CH$_{3}$CH$_{2}$O adsorbed on the Rh(111) surface precovered with 9.9 × 10^14 F atoms/cm² (surface cell area 1.01 nm²) was studied in rev-vdW-DF2, where its nearest surface Rh distance from adsorbate O equals 2.06 Å, its intra-adsorbate C–H bond length equals 1.10 Å, its adsorbate C–C bond length equals 1.51 Å and its intra-adsorbate C–O bond length equals 1.49 Å.